Calculated properties

Compound	Symmetry	Case	Functional	Remark	Result
M-type TaGdO4	C2/c, #15	point defect Cu(Ta), 1 in 4	DFT-PBEsol	-	total spin magnetic moment of the cell 26.04 μ_B; max. atomic spin moment m_s 6.849 μ_B
CdScCsBr6	P312, #149	neutral point defect V(Br), 27-atom cell	TM	-	total spin magnetic moment of the cell 1 μ_B; max. atomic spin moment m_s 0.447 μ_B
ordered In0.375Ga0.625Sb	P3m1, #156	neutral point defect V(In) (site 3 of 3), 48-atom cell	HISS	doubtful	total spin magnetic moment of the cell 1 μ_B; max. atomic spin moment m_s 0.088 μ_B
CoCs3Cl5	I4/mcm, #140	neutral point defect Cu(i), 36-atom cell	DFT-r2SCAN	-	total spin magnetic moment of the cell 11 μ_B; max. atomic spin moment m_s 2.537 μ_B
B-type Sc2O3	-	point defect P(O) (site 3 of 5), 1 in 27	DFT-r2SCAN	-	total spin magnetic moment of the cell 1 μ_B; max. atomic spin moment m_s 0.417 μ_B
3R-AlAgO2	-	point defect Hg(Al), 1 in 7	r2SCAN+D4	-	total spin magnetic moment of the cell 1 μ_B; max. atomic spin moment m_s 0.153 μ_B
Cs2CdS2	Ibam	P substituting for S, 1 in 12	DFT-r2SCAN	-	total spin magnetic moment of the cell 1 μ_B; max. atomic spin moment m_s 0.544 μ_B
CuAu-ordered InCuS2	-	point defect Fe(In), 1 in 8	DFT-PBEsol	doubtful: the moment doesn't fit the electron count, so bands are partly filled on this k-mesh	total spin magnetic moment of the cell 4.157 μ_B; max. atomic spin moment m_s 3.131 μ_B
SnMg4SiO8	P3m1, #156	neutral point defect V(Mg) (site 2 of 2), 42-atom cell	SCAN	-	total spin magnetic moment of the cell 2 μ_B; max. atomic spin moment m_s 0.467 μ_B
rutile VO2	P42/mnm, #136	point defect Br(O), 1 in 16	HSE12	-	total spin magnetic moment of the cell 9 μ_B; max. atomic spin moment m_s 1.172 μ_B
CsRbSnI6	F-43m	Fe substituting for Sn, 1 in 4	PBEsol+SOC	doubtful	total spin magnetic moment of the cell 4.054 μ_B
Al2SrP2	P63/mmc, #194	neutral point defect V(P), 40-atom cell	DFT-r2SCAN	doubtful: the moment doesn't fit the electron count, so bands are partly filled on this k-mesh	total spin magnetic moment of the cell 0.779 μ_B; max. atomic spin moment m_s 0.034 μ_B
ZrLi2K2Te4	C2, #5	point defect Y(Zr), 1 in 4	r2SCAN+rVV10	doubtful	total spin magnetic moment of the cell 0.224 μ_B; max. atomic spin moment m_s 0.043 μ_B
Cu3CsS2	P-3m1, #164	neutral point defect Cu(S), 36-atom cell	PBEsol+U	-	total spin magnetic moment of the cell 1.001 μ_B; max. atomic spin moment m_s 0.121 μ_B
RaCuB2O5	C2	Al substituting for Cu, 20% Al	PBEsol+U	-	total spin magnetic moment of the cell 3 μ_B; max. atomic spin moment m_s 0.714 μ_B
hexagonal Ga2S3	-	point defect Pb(Ga) (site 2 of 2), 1 in 12	BEEF-vdW	-	total spin magnetic moment of the cell 1 μ_B; max. atomic spin moment m_s 0.216 μ_B